| Crystal | Space group | Case | Theory | r2SCAN BTE lattice thermal conductivity along c at 300 K [W/m-K] |
|---|---|---|---|---|
| CsInWO4BrCl | C2/m, #12 | temperature: 300 | r2SCAN | 0.41 |
| Cs2ZnTe2 | Ibam | temperature: 300 | r2SCAN | 1.23 |